formula; space group; system; theory; remark; substitution energy [eV]
Sc₃In₂AlN₆; P-3m1; O atom occupying a N lattice site (O_N) (site 3 of 3), 1 in every 18 substituted; MACE-MPA-0+D3(BJ) (machine-learned potential); -; -2.53
V₃S₄; P6₃/m; Cl atom occupying a S lattice site (Cl_S) (4-fold site), 1 in every 16 substituted; PET-OMat-S (machine-learned potential); -; 0.25
Sr₂PtZn₃Ga₄; C222; Au atom occupying a Zn lattice site (Au_Zn) (5-fold site), 1 in every 9 substituted; vdW-DF-cx; doubtful: it includes the strain energy of another functional's geometry; -0.52
Cd₂HgSe₃; Imm2; As atom occupying a Hg lattice site (As_Hg), 1 in every 5 substituted; SCAN; doubtful: it includes the strain energy of another functional's geometry; 1.77